Computed values

cubic SrCaPtAg intermetallic in F-43m
functional: r²SCAN
ε″ (interband, 3 eV): 7.7
ε″ (interband, 5 eV): 4.2

tetragonal cerium disilicide (CeSi2) in I4_1/amd
functional: r²SCAN
ε″ (interband, 0.5 eV): 69
ε″ (interband, 0.75 eV): 50
ε″ (interband, 1 eV): 43
ε″ (interband, 1.25 eV): 26
ε″ (interband, 1.5 eV): 19
ε″ (interband, 2 eV): 19

PdV2Se6 in C2/m
functional: r2SCAN+rVV10
ε″ (interband, 0.5 eV): 9.4
ε″ (interband, 0.75 eV): 14
ε″ (interband, 1 eV): 16
ε″ (interband, 1.25 eV): 13
ε″ (interband, 1.5 eV): 13
ε″ (interband, 2 eV): 13

tetragonal lanthanum rhodium iridium silicide (La2RhIr3Si4) in P-4m2
functional: r²SCAN
ε″ (interband, 0.5 eV): 24
ε″ (interband, 0.75 eV): 28
ε″ (interband, 1 eV): 26
ε″ (interband, 1.25 eV): 18
ε″ (interband, 1.5 eV): 15
ε″ (interband, 2 eV): 15